{"compound": "Sc4Co4Ga", "space_group": "C2/m", "method": "r2SCAN", "largest spin moment within a sphere [μB]": 1.19}
{"compound": "Ba3FeO4", "space_group": "R-3c", "method": "r2SCAN+U", "largest spin moment within a sphere [μB]": 3.17}
{"compound": "Cr2MnGa", "space_group": "Imm2, no. 44", "method": "r2SCAN", "largest spin moment within a sphere [μB]": 3.57}
{"compound": "Ba2MnPd4As3", "space_group": "P-4m2, no. 115", "method": "r2SCAN", "largest spin moment within a sphere [μB]": 4.18}
{"compound": "Mo2CoRh5", "space_group": "Amm2", "method": "r2SCAN", "largest spin moment within a sphere [μB]": 1.82}
{"compound": "Fr2CoSiO4", "space_group": "Cmc2_1, no. 36", "method": "r2SCAN+U", "largest spin moment within a sphere [μB]": 2.47, "best other order less best altermagnet [meV per magnetic atom]": -0.6}
{"compound": "Nb3MoMn2", "space_group": "P4/mmm, no. 123", "method": "r2SCAN", "largest spin moment within a sphere [μB]": 2.57}
{"compound": "V5W2Fe", "space_group": "I4/mmm, no. 139", "method": "r2SCAN", "largest spin moment within a sphere [μB]": 2.07}
{"compound": "Cu3FeO6", "space_group": "Cmmm", "method": "r2SCAN+U", "largest spin moment within a sphere [μB]": 3.96}
{"compound": "GdCuGa3", "space_group": "I4mm", "method": "r2SCAN", "largest spin moment within a sphere [μB]": 7.10}
{"compound": "NiRuRh6", "space_group": "P4/mmm, no. 123", "method": "r2SCAN", "largest spin moment within a sphere [μB]": 0.82}
{"compound": "Co(SO4)2", "space_group": "C2/m, no. 12", "method": "r2SCAN+U+rVV10", "largest spin moment within a sphere [μB]": 1.20}